When a (001)-oriented surface of orthorhombic CsVO2Cl2 [Pnma, no. 62] is calculated with r2SCAN+rVV10, the surface energy is 0.2 J/m².